First-principles data

crystal  space group  system  theory  remark  calculated band-gap energy [eV]  measured
CsK3Au2BiSb  Pm  -  M06-HF  -  5.53  -
La2CuO4  Cmce  -  HSE06  -  0.00  -
LuP2O4Cl  P4/mmm  -  PBEsol  -  0.00  -
In3AlSb3As  Cm  -1.5% [100] uniaxial strain  HSE06  -  0.47  -
In3SbAs2  I-4m2  -  HSE06  -  0.18  -
PbTi2SnO6  Amm2  +3.6% biaxial strain in the (001) plane  LDA  -  0.95  -
TiNi5  Cmmm  -  SCAN  -  0.00  -
SrGa2O4  Fd-3m  -  mTASK  -  4.14  SrGa2O4 (phase not stated): optical gap 4.7 eV (optical absorption)
TlInCd2F4Cl2  I4mm  at a pressure of 1 GPa  RS-DDH+SOC  -  3.38  -
ZrTa3Si2  Fmm2  -  HSE06  -  0.00  -
Ca2ScRuO6  Fm-3m  -  HSE06  not the ground state  1.80  -
Mg2CdZn3Se6  P3m1  -  HSE06  -  2.31  -
Ca2SeF2  P-3m1  -  HISS  -  4.22  -
double perovskite Ba2ScNbO6  -  -  PBEsol  -  2.74  -
MnTe  Cmc21  -  HSE06  -  2.90  MnTe (P63/mmc): band gap 1.3 eV (approximate)
LaTlSSe  P-6m2  lattice parameters set to YTlSSe values  r²SCAN  -  1.76  -